DFT results

At the GGA-PBEsol level, B2NP (P-4m2, no. 115) (remark: doubtful) shows a static dielectric constant κ of 10.